Simulation summary

CaSnTe<sub>2</sub> (space group C2/c) was studied in r2SCAN+rVV10, where its bulk modulus B equals 44 GPa. Within r2SCAN, LiBiSe<sub>2</sub> (space group Fd-3m) is found to have a volume of 24 Å³/atom. In<sub>2</sub>SbP (space group I-42d) was studied in perturbation theory (r2SCAN), where its optical dielectric constant (AMSET input) equals 12.4. Within r2SCAN, Na3GaV2O4 (space group C2/m) is found to have a ΔE<sub>f</sub> of -1.9 eV atom⁻¹. The (121) surface of FeInO<sub>3</sub> (space group Pnma) was studied in r2SCAN+U, where its surface formation energy equals 1.2 J/m^2. The (10-1) surface of Sn<sub>2</sub>SiS<sub>4</sub> (space group P2<sub>1</sub>) was studied in r2SCAN+rVV10, where its surface formation energy equals 0.2 J/m^2. Within HSE06, tetragonal silver indium sulfide is found to have a calculated VBM–CBM gap of 1.5 eV. When AgInS2 (I-42d) is measured, the band gap is 1.9 eV (chalcopyrite, direct, at unspecified low temperature, electroreflectance). CaLa<sub>3</sub>In<sub>2</sub> (space group P4/mmm) was studied in PBEsol, where its D<sub>calc</sub> equals 6.30 g/cc, its formation energy with respect to competing phases equals 99 meV atom⁻¹ and its electronic density of states at the Fermi level N(E<sub>F</sub>) equals 0.85 per eV per atom.